* CuSnO2, freestanding sheet, uniaxially strained by +2% along a shortest lattice vector, transverse dimensions unchanged: PBE+D3(BJ)+U (remark: doubtful) electronic density of states near the Fermi level (within about 0.2 eV) 0.299 states/eV per atom
* KMo2AgC2 in P-6m2, +1.5% axial strain in the [0001] direction: revTPSS electronic density of states near the Fermi level (within about 0.2 eV) 0.619 states/eV per atom
* Sr2NbSnO6 in P4/mmm: DFT (LDA) electronic density of states near the Fermi level (within about 0.2 eV) 0.324 states/eV per atom
* ScAuGa in P63mc, -1.6% biaxial strain in the (0001) plane: DFT (PBEsol) electronic density of states near the Fermi level (within about 0.2 eV) 0.685 states/eV per atom
* MoP in P63/mmc: DFT (r2SCAN) electronic density of states near the Fermi level (within about 0.2 eV) 0.418 states/eV per atom
* SiC in P63/mmc: AM05 electronic density of states near the Fermi level (within about 0.2 eV) 0.107 states/eV per atom, relative energy vs. the Pm polymorph -118.3 meV/atom
* ordered Zr0.5Ti0.5N in P4/mmm: DFT (PBE) electronic density of states near the Fermi level (within about 0.2 eV) 0.421 states/eV per atom, average electron speed at the Fermi level 7.263 10⁵ m/s
* Ta2Nb2VN5 in Imm2, at 4 GPa: DFT (LDA) electronic density of states near the Fermi level (within about 0.2 eV) 0.432 states/eV per atom
* Ti2CO in R-3m: DFT (PBEsol) electronic density of states near the Fermi level (within about 0.2 eV) 0.436 states/eV per atom, average electron speed at the Fermi level 4.490 10⁵ m/s
* AuCoAs2 in P-3m1, +3% (10-10) biaxial strain, out-of-plane dimension fixed: DFT (PBE) electronic density of states near the Fermi level (within about 0.2 eV) 0.787 states/eV per atom, average electron speed at the Fermi level 3.671 10⁵ m/s, strain energy E_s 22.06 meV/atom, mean in-plane normal stress in the tension-positive convention 6.396 GPa
* Pb2ZrNbO6 in Fm-3m: AM05 electronic density of states near the Fermi level (within about 0.2 eV) 0.373 states/eV per atom
* AuInO2 in R-3m, -1% axial strain in the [11-20] direction: SCAN electronic density of states near the Fermi level (within about 0.2 eV) 0.102 states/eV per atom
* WNb3 in P4/mmm, ε_biax = +1.6% in the (100) plane: DFT (PBEsol) electronic density of states near the Fermi level (within about 0.2 eV) 1.055 states/eV per atom, strain energy E_s 4.735 meV/atom, mean in-plane normal stress in the tension-positive convention 2.868 GPa
* Ti2GeSi3 in C2, +0.75% shear strain between [100] and [010]: DFT (LDA) electronic density of states near the Fermi level (within about 0.2 eV) 0.382 states/eV per atom, strain energy E_s 0.292 meV/atom, shear stress τ 0.890 GPa
* InBPAs in P3m1, +1.6% biaxial strain in the (10-10) plane, other dimensions held: RPBE electronic density of states near the Fermi level (within about 0.2 eV) 0.056 states/eV per atom
* EuGe2-type BaSi2, -4.5% (0001) biaxial strain, out-of-plane dimension fixed: DFT (PBEsol) electronic density of states near the Fermi level (within about 0.2 eV) 0.319 states/eV per atom, average electron speed at the Fermi level 5.739 10⁵ m/s
* Re2Cr in P-3m1: WC+SOC electronic density of states near the Fermi level (within about 0.2 eV) 1.090 states/eV per atom, average electron speed at the Fermi level 4.032 10⁵ m/s
* Sc2Ru3Pd3C2 in P-4m2, lattice fixed to that of Sc2Ru3Ni3C2: revPBE electronic density of states near the Fermi level (within about 0.2 eV) 0.447 states/eV per atom
* NiW2 in Fm-3m: DFT (PBEsol) electronic density of states near the Fermi level (within about 0.2 eV) 1.228 states/eV per atom, average electron speed at the Fermi level 3.911 10⁵ m/s
* FeSi in P63/mmc: RPBE electronic density of states near the Fermi level (within about 0.2 eV) 0.996 states/eV per atom, average electron speed at the Fermi level 2.842 10⁵ m/s, electron spin polarization in an energy window around E_F -53.76 %, maximum local spin moment 1.752 μB, relative energy vs. the P213 polymorph 695.9 meV/atom
* Au2In in P63/mmc: DFT (r2SCAN) electronic density of states near the Fermi level (within about 0.2 eV) 0.277 states/eV per atom
* Ir4Cd in R-3m, ε_biax = +1.5% in the (0001) plane: LAK electronic density of states near the Fermi level (within about 0.2 eV) 0.881 states/eV per atom
* Fe2CoPtNi4 in Pmm2, +3% axial strain in the [010] direction: DFT (PBEsol) electronic density of states near the Fermi level (within about 0.2 eV) 0.685 states/eV per atom, electron spin polarization in an energy window around E_F -51.95 %, maximum local spin moment 2.891 μB, strain energy E_s 6.660 meV/atom, axial stress under uniaxial loading (tensile positive) 6.468 GPa
* δ-HfN: TPSS electronic density of states near the Fermi level (within about 0.2 eV) 0.306 states/eV per atom